Calculations on an O atom (bonded to 1 In and 3 Zn; 3.64 Å from the defect) at interstitial H (charge +1; as a hydroxyl; nearest metals Ga at 2.4 Å, Zn at 2.6 Å, In at 2.7 Å, Ga at 3.2 Å and Zn at 3.3 Å) in a-InGaZnO4 at a low density of 4.75 g/cm³ with HSE06 on r²SCAN geometries (remark: such values missed their lab check; a learned potential made the glass; includes a lasting rearrangement of the glass) yield a ¹⁷O quadrupole coupling constant (C_Q) of -3.06 MHz.

With DFT (r2SCAN), we obtain for an O atom (bonded to 1 In and 3 Ga; 3.35 Å from the defect) at interstitial H (charge -1; as H on metal; nearest metals In at 1.7 Å, In at 2.7 Å, In at 2.9 Å, In at 3.3 Å and In at 3.4 Å) in amorphous ternary oxide containing indium and gallium in a mole ratio of 2 to 1 (remark: such values missed their lab check; a learned potential made the glass; usually not the lowest form at this charge; includes a lasting rearrangement of the glass) a ¹⁷O quadrupole coupling constant (C_Q) of 3.09 MHz and an EFG asymmetry parameter η of 0.73.

Calculations on an O atom (bonded to 2 In and 2 Ga; 3.55 Å from the defect) at interstitial H (charge +1; as a hydroxyl; nearest metals In at 2.7 Å, In at 2.7 Å, In at 2.8 Å, Ga at 3.0 Å and Ga at 3.4 Å) in amorphous In-Ga oxide (In:Ga = 1:1) with DFT (r2SCAN) (remark: such values missed their lab check; a learned potential made the glass) yield a ¹⁷O quadrupole coupling constant (C_Q) of 3.36 MHz and an EFG asymmetry parameter η of 0.20.

With HSE06 on r²SCAN geometries, we obtain for an O atom (neighbours Ga at 1.80 Å (which has 4 O), Ga at 1.92 Å (4 O), In at 2.21 Å (6 O); 3.4 Å from the defect) at an O vacancy holding one H (charge +1; as H on metal; the missing O was bonded to 1 In and 2 Ga; nearest metals Ga at 1.6 Å, In at 2.5 Å, Ga at 2.8 Å, Ga at 2.8 Å and In at 3.2 Å) in amorphous In-Ga-Zn-O (In:Ga:Zn = 2:3:1) (remark: such values missed their lab check; a learned potential made the glass; includes a lasting rearrangement of the glass; the sign means little, as η is near 1) a ¹⁷O quadrupole coupling constant (C_Q) of 6.10 MHz and an EFG asymmetry parameter η of 0.96.

Calculations on an O atom (bonded to 1 In and 2 Ga at 1.85 to 2.33 Å) in amorphous ternary oxide containing indium and gallium in a mole ratio of 1 to 5 (melt-quench model no. 7, without defects) with DFT (r2SCAN) (remark: such values missed their lab check; a learned potential made the glass) yield a ¹⁷O quadrupole coupling constant (C_Q) of 5.63 MHz and an EFG asymmetry parameter η of 0.85.

Calculations on an O atom (bonded to 4 Zn at 1.97 to 2.00 Å) in amorphous ternary oxide containing indium and zinc in a mole ratio of 1 to 3 (melt-quench model no. 7, without defects) with HSE06 on r²SCAN geometries (remark: such values missed their lab check; a learned potential made the glass) yield a ¹⁷O quadrupole coupling constant (C_Q) of -2.13 MHz.

Calculations on an O atom (bonded to 1 Ga and 3 Zn; 3.60 Å from the defect) at interstitial H (charge -1; as a hydroxyl; nearest metals Zn at 2.4 Å, Zn at 2.5 Å, Zn at 2.5 Å, Ga at 2.5 Å and Zn at 2.9 Å) in amorphous In-Ga-Zn-O (In:Ga:Zn = 1:1:2) with HSE06 on r²SCAN geometries (remark: such values missed their lab check; a learned potential made the glass; it may ionize in a larger cell; metals trap two of the electrons, and in HSE06 such forms are almost never as stable as charge +1) yield a ¹⁷O quadrupole coupling constant (C_Q) of -2.87 MHz.

Calculations on an O atom (bonded to 4 In; 2.73 Å from the defect) at interstitial H (charge -1; as H on metal; nearest metals In at 1.9 Å, In at 1.9 Å, In at 3.1 Å, In at 3.3 Å and Zn at 3.4 Å) in amorphous ternary oxide containing indium and zinc in a mole ratio of 5 to 1 with LAK on r²SCAN geometries (remark: such values missed their lab check; a learned potential made the glass; usually not the lowest form at this charge) yield a ¹⁷O quadrupole coupling constant (C_Q) of 1.78 MHz.